Zr$_{4}$GaCo intermetallic in I422
functional: r2SCAN+rVV10
remark: doubtful: the cell and its end members may not have kept one structure
enthalpy of mixing ΔH$_{mix}$ from the I4/mcm end members Zr$_{2}$Co and Zr$_{2}$Ga: 58.29 meV atom⁻¹